According to r2SCAN meta-GGA, Ni3P4RuY2 (P-4m2, No. 115) has an Y-4d N(EF) per eV per Y atom of 0.22, a Ni-3d N(EF) per eV per Ni atom of 0.19, a Ru-4d N(EF) per eV per Ru atom of 0.49 and a P-3p N(EF) per eV per P atom of 0.12.

At the r2SCAN meta-GGA level, Pd2PtV (P2_1/m, No. 11) shows a V-3d N(EF) per eV per V atom of 1.27, a Pd-4d N(EF) per eV per Pd atom of 0.38 and a Pt-5d N(EF) per eV per Pt atom of 0.38.

At the r2SCAN meta-GGA level, CCe3In (Pm-3m, No. 221) shows a Ce-5d N(EF) per eV per Ce atom of 0.49, a Ce-4f N(EF) per eV per Ce atom of 0.99, an In-5s N(EF) per eV per In atom of 0.007, an In-5p N(EF) per eV per In atom of 0.23 and a C-2p N(EF) per eV per C atom of 0.025.

According to r2SCAN meta-GGA, Cu3LiMnSe4 (P-43m, No. 215) has a Cu-3d N(EF) per eV per Cu atom of 0.35, a Mn-3d N(EF) per eV per Mn atom of 0.50 and a Se-4p N(EF) per eV per Se atom of 0.49.

According to r2SCAN meta-GGA, La2Pd3RhSn2 (P3m1, No. 156) has a La-5d N(EF) per eV per La atom of 0.60, a La-4f N(EF) per eV per La atom of 0.077, a Rh-4d N(EF) per eV per Rh atom of 0.51, a Pd-4d N(EF) per eV per Pd atom of 0.27, a Sn-5s N(EF) per eV per Sn atom of 0.028 and a Sn-5p N(EF) per eV per Sn atom of 0.81.

At the r²SCAN+rVV10 level, AsSbSr (P2_1/m, No. 11) shows a Sr-4d N(EF) per eV per Sr atom of 0.16, a Sb-5s N(EF) per eV per Sb atom of 0.027, a Sb-5p N(EF) per eV per Sb atom of 0.28, an As-4s N(EF) per eV per As atom of 0.025 and an As-4p N(EF) per eV per As atom of 0.28.

According to r2SCAN meta-GGA, B2CaLaPd2Pt6 (P6/mmm, No. 191) has a Ca-3d N(EF) per eV per Ca atom of 0.17, a La-5d N(EF) per eV per La atom of 0.27, a La-4f N(EF) per eV per La atom of 0.029, a Pd-4d N(EF) per eV per Pd atom of 0.32, a Pt-5d N(EF) per eV per Pt atom of 0.21 and a B-2p N(EF) per eV per B atom of 0.20.

According to r2SCAN meta-GGA, Ca5N2Sn3Sr2 (Cmmm, No. 65) has a Sr-4d N(EF) per eV per Sr atom of 0.050, a Ca-3d N(EF) per eV per Ca atom of 0.047, a Sn-5s N(EF) per eV per Sn atom of 0.023, a Sn-5p N(EF) per eV per Sn atom of 0.17 and a N-2p N(EF) per eV per N atom of 0.029.

According to r2SCAN meta-GGA, Au3BiSi (Pmn2_1, No. 31) has an Au-5d N(EF) per eV per Au atom of 0.050, a Si-3p N(EF) per eV per Si atom of 0.20, a Bi-6s N(EF) per eV per Bi atom of 0.008 and a Bi-6p N(EF) per eV per Bi atom of 0.41.

According to r2SCAN meta-GGA, CoHfNiZr (F-43m, No. 216) has a Hf-5d N(EF) per eV per Hf atom of 0.76, a Zr-4d N(EF) per eV per Zr atom of 0.83, a Co-3d N(EF) per eV per Co atom of 0.35 and a Ni-3d N(EF) per eV per Ni atom of 0.64.

At the r²SCAN+rVV10 level, K2TlCeSe4 (P2/m) shows a Tl-6s N(EF) per eV per Tl atom of 0.43, a Tl-6p N(EF) per eV per Tl atom of 0.010, a Ce-5d N(EF) per eV per Ce atom of 0.16, a Ce-4f N(EF) per eV per Ce atom of 4.87 and a Se-4p N(EF) per eV per Se atom of 0.16.

According to r2SCAN meta-GGA, Ba2IrGa6 (P-3m1) has a Ba-5d N(EF) per eV per Ba atom of 0.34, an Ir-5d N(EF) per eV per Ir atom of 0.49, a Ga-4s N(EF) per eV per Ga atom of 0.036 and a Ga-4p N(EF) per eV per Ga atom of 0.32.

At the r2SCAN meta-GGA level, Ag2Mg3Ni (P4/mmm, No. 123) shows a Ni-3d N(EF) per eV per Ni atom of 0.73 and an Ag-4d N(EF) per eV per Ag atom of 0.028.

At the r2SCAN meta-GGA level, CaPd4Ag (F-43m) shows a Ca-3d N(EF) per eV per Ca atom of 0.22, a Pd-4d N(EF) per eV per Pd atom of 0.62 and an Ag-4d N(EF) per eV per Ag atom of 0.026.

At the r2SCAN meta-GGA level, Ge3Lu5O (I4/mcm, No. 140) shows a Lu-5d N(EF) per eV per Lu atom of 0.64, a Lu-4f N(EF) per eV per Lu atom of 0.002, a Ge-4s N(EF) per eV per Ge atom of 0.009, a Ge-4p N(EF) per eV per Ge atom of 0.087 and an O-2p N(EF) per eV per O atom of 0.039.

According to r2SCAN meta-GGA, CSeTiZr (P-6m2, No. 187) has a Zr-4d N(EF) per eV per Zr atom of 0.30, a Ti-3d N(EF) per eV per Ti atom of 0.54, a C-2p N(EF) per eV per C atom of 0.026 and a Se-4p N(EF) per eV per Se atom of 0.027.